PBEsol predicts that CsHg2InTe4 (I222) has a harmonic mean of the directional hole effective masses of 0.684 m₀, a G_VRH of 6.88 GPa, a Young's modulus E in the Hill approximation of 17.65 GPa, a νH of 0.282 and a longitudinal sound speed in the polycrystalline material of 1.911 km/s.
r²SCAN+D3(BJ) predicts that C2N4O4Se3 (C2/c) has a harmonic mean of the directional hole effective masses of 3.539 m₀.
HSE06+D3 gives C3H9ClSi (P21/m) (at 1.5 GPa) (remark: doubtful) a harmonic mean of the directional hole effective masses of 1.681 m₀.
r²SCAN+D3(BJ) predicts that CaS2C2O6F6 (R-3) (under biaxial strain of -2.4% in the (0001) plane) (remark: doubtful) has a harmonic mean of the directional hole effective masses of 4.893 m₀.
PBEsol predicts that K2AgCoCl6 (P-3m1) has a harmonic mean of the directional hole effective masses of 2.676 m₀, a G_VRH of 5.91 GPa, a Young's modulus E in the Hill approximation of 15.58 GPa, a c11 of 29.13 GPa and a c12 of 9.85 GPa.
rev-vdW-DF2 gives In2ZrCl6 (R-3) (on the lattice of In2ZrBr6) (remark: doubtful) a harmonic mean of the directional hole effective masses of 1.103 m₀.
PBEsol predicts that NaLi2MoF6 (R-3) (remark: doubtful) has a harmonic mean of the directional hole effective masses of 8.892 m₀.
PBEsol gives Pb3CdS2Se2 (R3m) (under biaxial strain of -0.75% in the (11-20) plane) a harmonic mean of the directional hole effective masses of 0.245 m₀, a strain-induced change in total energy of 0.864 meV atom⁻¹ and a mean biaxial stress (tension positive) of -0.678 GPa.